Calculated properties

We ran MACE-MPA-0 (machine-learned potential) on Ti₃Pd₂PtIn₃ (P6̄2m) (remark: doubtful: the cell and its end members may not have kept one structure) and found that its energy of mixing from TiPdIn and TiPtIn in the P-62m structure is 37.57 meV/atom.